Simulation summary

When ordered Zn₀.₅Cd₀.₂₅Hg₀.₂₅S₀.₇₅Se₀.₂₅ [Pm, no. 6] is calculated with Stillinger-Weber (force field), the B0 is 71 GPa.